First-principles data

1. isolated slab with 3 metal-atom layers built from bulk ferroelectric Pca21 ZrO2 in the (111) orientation, polar axis c, with 1 × (OH⁻ added on the positive face and H⁺ added on the negative face) per 46 Å² cell: one-shot HSE06 on r2SCAN+rVV10 orbitals and geometries (remark: not checked against measurements) surface formation energy (mean of both faces, relative to the crystal and free H2O at 0 K) 0.92 J/m², total energy referenced to the bulk monoclinic (P21/c) crystal and isolated H2O molecules at T = 0 K 499.7 meV per cation, polymorph energy of the bulk from which the slab was cut, measured from the monoclinic (P21/c) bulk 62.4 meV per cation, E(products) − E(reactants) per pair of charges put on the faces when the bare slab takes up H2O -1.564 eV
2. nonpolar o-phase (Pbcn) HfO2 (101) film with 8 layers of metal ions and vacuum on both sides, indexed on a 4.9 × 5.7 × 5.2 Å cell, with 3 H2O taken up on each face per 41 Å² cell: LDA on r2SCAN+rVV10 geometries (remark: the same calculation in r2SCAN+rVV10 missed its lab check) surface formation energy (mean of both faces, relative to the crystal and free H2O at 0 K) -0.41 J/m², average adsorption energy E_ads per H2O molecule, referenced to the clean slab (negative if favourable) -1.850 eV
3. nonpolar o-phase (Pbcn) Hf0.5Zr0.5O2 (100) film with 6 layers of metal ions and vacuum on both sides, indexed on a 4.9 × 5.7 × 5.2 Å cell, Hf and Zr in alternate planes, with 1 H2O taken up on each face per 30 Å² cell: PBEsol on r2SCAN+rVV10 geometries (remark: the same calculation in r2SCAN+rVV10 missed its lab check) surface formation energy (mean of both faces, relative to the crystal and free H2O at 0 K) 0.85 J/m², average adsorption energy E_ads per H2O molecule, referenced to the clean slab (negative if favourable) -1.865 eV